First-principles data

Formula	Symmetry	Functional	Remark	Mean atomic volume [Å^3/atom]
Te3V2	R-3, #148	BEEF-vdW	not the ground state	25.6
Al3Co3HfRu3Zr2	Imm2, #44	r²SCAN+rVV10	-	14.3
Al4CuNi5	P4/mmm, #123	DFT-PBEsol	-	11.5
GeNbRu3Si2Ta2	Amm2, #38	DFT-PBEsol	-	14.7
CdCs4HgTe4	I222, #23	MACE-MPA-0+D3(BJ) (machine-learned potential)	-	45.0
TiSiO4 (titanium orthosilicate)	P-421m, #113	r²SCAN+D3(BJ)-ATM	-	9.0
Sn3Ge2SiC2	Pm	PET-OMat-S (machine-learned potential)	-	22.2
YCuP	P-6m2	PET-OMat-S (machine-learned potential)	-	17.6
Br4CsI2KTa	I-4m2, #119	DFT-PBEsol	-	35.0
Au2Cu4MgZn	C222, #21	DFT-r2SCAN	-	13.9
CGe2Si2	Cm, #8	DFT-PBEsol	-	16.7
AsAuCs2	Cmcm, #63	DFT-r2SCAN	-	37.1